Simulation summary

Compound  Case  Method  Remark  Transition level above valence band of 4H-SiC (-1/-2) [eV]
C at an interstitial site near the interface of nitrided SiO₂ on 4H-SiC(11-20)  0.1 Å into the amorphous SiO2 from interface 2, bonded to 1 H + 1 N + 1 Si at charge +2, bonded to 1 O + 2 Si at charge -2  r²SCAN  one site in one model; one charge is only metastable; includes a wider rearrangement of the stack; its rebonding leaves an atom further out short of a bond; not converged with the cell's size; the same calculation in HSE06 missed its lab check  2.78